When Se on the O site (Se_O) (site 2 of 3) in BaSrPtO3 [C2/m] (site fraction 1/18) is calculated with DFT-r2SCAN, the unit-cell parameter a is 13.87 Å, the lattice parameter b is 4.024 Å, the c is 7.687 Å, the average distance from the dopant site to its nearest neighbor is 2.389 Å and the relative change in volume per atom is 4.120 %.